First-principles data

1. tetragonal intermetallic ScZr2Pt9 (P4/mmm, tetragonal): r2SCAN meta-GGA Re(ε) at 633 nm 14, imaginary part of the dielectric constant at a wavelength of 633 nm 35
2. Sc2Au2Al (P4/mbm): r2SCAN meta-GGA Re(ε) at 633 nm -3.4, imaginary part of the dielectric constant at a wavelength of 633 nm 16
3. tetragonal intermetallic PdAuZnAl (P4mm, tetragonal): r2SCAN meta-GGA Re(ε) at 633 nm -10, imaginary part of the dielectric constant at a wavelength of 633 nm 4.9
4. rhombohedral intermetallic Mg2Co3Sn (R-3m, rhombohedral): r2SCAN meta-GGA Re(ε) at 633 nm -3.4, imaginary part of the dielectric constant at a wavelength of 633 nm 20
5. tetragonal ThAsTe (P4/nmm, tetragonal): r2SCAN+rVV10 Re(ε) at 633 nm 9.4, imaginary part of the dielectric constant at a wavelength of 633 nm 5.8
6. tetragonal Ga2SnSb (gallium tin antimonide) (I-42d, tetragonal): r2SCAN+rVV10 Re(ε) at 633 nm 4.9, imaginary part of the dielectric constant at a wavelength of 633 nm 6.9
7. monoclinic NiPdTaTe3 (nickel palladium tantalum telluride) (P21/m, monoclinic): r2SCAN+rVV10 Re(ε) at 633 nm 9.9, imaginary part of the dielectric constant at a wavelength of 633 nm 12
8. tetragonal Zr2NiIr3Si4 (zirconium nickel iridium silicide) (P-4m2, tetragonal): r2SCAN meta-GGA Re(ε) at 633 nm 0.82, imaginary part of the dielectric constant at a wavelength of 633 nm 17
9. Tl2SnTe5 (I4/mcm): r2SCAN+rVV10 Re(ε) at 633 nm 12, imaginary part of the dielectric constant at a wavelength of 633 nm 15
10. YCoGa3 (Pm-3m): r2SCAN meta-GGA Re(ε) at 633 nm 8.3, imaginary part of the dielectric constant at a wavelength of 633 nm 28
11. Pr3TiSb5 (P63/mcm): r2SCAN+rVV10 Re(ε) at 633 nm 5.5, imaginary part of the dielectric constant at a wavelength of 633 nm 22
12. tetragonal LiThAlSi2 (lithium thorium aluminum silicide) (I-4m2, tetragonal): r2SCAN meta-GGA Re(ε) at 633 nm -8.9, imaginary part of the dielectric constant at a wavelength of 633 nm 23
13. Sr2RhPtN (P4/mmm): r2SCAN meta-GGA Re(ε) at 633 nm 1.4, imaginary part of the dielectric constant at a wavelength of 633 nm 12
14. orthorhombic intermetallic Ba3Rh2Sn3 (Cmcm, orthorhombic): r2SCAN meta-GGA Re(ε) at 633 nm -1.2, imaginary part of the dielectric constant at a wavelength of 633 nm 12
15. monoclinic intermetallic Rh2IrSn4 (C2/m, monoclinic): r2SCAN meta-GGA Re(ε) at 633 nm 3.5, imaginary part of the dielectric constant at a wavelength of 633 nm 19
16. orthorhombic Fe5Si (iron silicide) (Cmmm, orthorhombic): r2SCAN meta-GGA Re(ε) at 633 nm -3.7, imaginary part of the dielectric constant at a wavelength of 633 nm 20
17. orthorhombic ordered Ga0.6Al0.4 (Fdd2, orthorhombic): r2SCAN meta-GGA Re(ε) at 633 nm -55, imaginary part of the dielectric constant at a wavelength of 633 nm 24
18. orthorhombic YRhGe2 (yttrium rhodium germanide) (Immm, orthorhombic): r2SCAN meta-GGA Re(ε) at 633 nm 5.2, imaginary part of the dielectric constant at a wavelength of 633 nm 16
19. tetragonal Y2Ni4CuGe3 (yttrium nickel copper germanide) (P-4m2, tetragonal): r2SCAN meta-GGA Re(ε) at 633 nm -4.5, imaginary part of the dielectric constant at a wavelength of 633 nm 17
20. Ca4ZnGa3 (Pmm2): r2SCAN meta-GGA Re(ε) at 633 nm -8.0, imaginary part of the dielectric constant at a wavelength of 633 nm 14
21. tetragonal Am2TiO4 (americium titanium oxide) (I4/mmm, tetragonal): r2SCAN+U Re(ε) at 633 nm 0.41, imaginary part of the dielectric constant at a wavelength of 633 nm 2.8
22. cubic intermetallic Y4RuAg (F-43m, cubic): r2SCAN meta-GGA Re(ε) at 633 nm 5.0, imaginary part of the dielectric constant at a wavelength of 633 nm 23
23. tetragonal intermetallic BaRhPtIn2 (P4/nmm, tetragonal): r2SCAN meta-GGA Re(ε) at 633 nm -11, imaginary part of the dielectric constant at a wavelength of 633 nm 18
24. cubic intermetallic CrNi7 (Fm-3m, cubic): r2SCAN meta-GGA Re(ε) at 633 nm -12, imaginary part of the dielectric constant at a wavelength of 633 nm 19
25. trigonal intermetallic Ni3CuGa2 (P-3m1, trigonal): r2SCAN meta-GGA Re(ε) at 633 nm -4.9, imaginary part of the dielectric constant at a wavelength of 633 nm 12
26. tetragonal intermetallic CrFeRh (I4mm, tetragonal): r2SCAN meta-GGA Re(ε) at 633 nm -6.1, imaginary part of the dielectric constant at a wavelength of 633 nm 39
27. orthorhombic Pd3Ge2 (palladium germanide) (Cmcm, orthorhombic): r2SCAN meta-GGA Re(ε) at 633 nm -4.2, imaginary part of the dielectric constant at a wavelength of 633 nm 19
28. Au2CuGe (P4/mmm): r2SCAN meta-GGA Re(ε) at 633 nm -11, imaginary part of the dielectric constant at a wavelength of 633 nm 22
29. monoclinic TaTe2 (tantalum telluride) (C2/m, monoclinic): r2SCAN+rVV10 Re(ε) at 633 nm 9.9, imaginary part of the dielectric constant at a wavelength of 633 nm 10
30. tetragonal intermetallic CrIr8 (I4/mmm, tetragonal): r2SCAN meta-GGA Re(ε) at 633 nm -13, imaginary part of the dielectric constant at a wavelength of 633 nm 44
31. BaSrSb2 (Cm): r2SCAN+rVV10 Re(ε) at 633 nm 10, imaginary part of the dielectric constant at a wavelength of 633 nm 6.9
32. monoclinic intermetallic Sr2Ir2Al3 (C2/m, monoclinic): r2SCAN meta-GGA Re(ε) at 633 nm -3.2, imaginary part of the dielectric constant at a wavelength of 633 nm 9.9